| Compound | Space group | Functional | Result |
|---|---|---|---|
| CsHf₂TiTe₂ | P4/mmm, No. 123 | r2SCAN+rVV10 | mass per unit volume 8.40 g/cc |
| Zr₃ICl₂ | C2/m, No. 12 | vdW-DF-cx | net magnetization 0.00 μB per atom |